DFT results

We ran r2SCAN on triclinic ScAl$_5$As$_5$Se (P1) and found that its average volume per atom is 18.8 Å³ per atom.
When $\mathrm{In_{Co}}$ in L12 TaCo$_3$ (Pm$\bar{3}$m) (1 in 24) is calculated with LDA (remark: doubtful: it includes the strain energy of another functional's geometry), the ΔE$_{sub}$ is 1.53 eV.
We ran HSE06+D3(BJ) on a sheet of monoclinic Sb$_2$S$_3$ (P2$_1$/m) (2 layers) and found that its VBM depth below vacuum is 5.42 eV.
We ran r2SCAN on C substituting for N in Hf6NO (R-3) (1 in 4) and found that its lattice parameter a is 5.565 Å, its lattice parameter c is 15.52 Å, its average bond length at the dopant site (6 nearest neighbors) is 2.238 Å and its relative change in mean atomic volume is 0.574 %.
When $\mathrm{Vac_{Sc}}^{×}$ in tetragonal ScIr$_2$In (P4/mmm) (32-atom cell, from the pure elements) is calculated with HSE06 (remark: doubtful: it includes the strain energy of another functional's geometry), the defect formation energy is 5.41 eV.
When the (10$\bar{1}$0) facet of trigonal KFeMo$_2$O$_8$ (P$\bar{3}$m1) (4.9 Å film) is calculated with HSE06, the magnetic moment is 0.42 Bohr magnetons per atom.
When the (110) facet of tetragonal Zr$_4$CrZn$_3$ (P4/mmm) (9.3 Å film) is calculated with PBEsol, the vacuum work function is 4.11 eV.
When $\mathrm{Vac_{Pd}}^{×}$ (site 2 of 4) in tetragonal Mg$_2$TaPd$_9$ (P4/mmm) (24-atom cell, from the pure elements) is calculated with HSE06 (remark: doubtful: it includes the strain energy of another functional's geometry), the defect formation energy is 1.34 eV.
We ran mBEEF on $\mathrm{Vac_{Sc}}^{×}$ in orthorhombic ordered Sc$_{0.4}$Al$_{0.6}$N (Imm2) (50-atom cell) and found that its total spin magnetic moment of the cell is 3 Bohr magnetons and its maximum local spin moment is 0.564 Bohr magnetons.
When Re substituting for Ag in delafossite AgInO2 (R-3m) (1 in 7) is calculated with BLYP, the theoretical HOMO-LUMO gap is 0.000 eV.
We ran SCAN+rVV10 on $\mathrm{H_{i}}^{×}$ in tetragonal Mg$_5$Zn (P4/mmm) (54-atom cell, Zn-rich) (remark: doubtful: it includes the strain energy of another functional's geometry) and found that its defect formation energy is 0.02 eV.
We ran LDA on $\mathrm{Mg_{Zn}}$ (site 1 of 2) in monoclinic Ag$_6$Zn$_6$Sn (C2/m) (1 in 12) (remark: doubtful: it includes the strain energy of another functional's geometry) and found that its ΔE$_{sub}$ is -0.09 eV.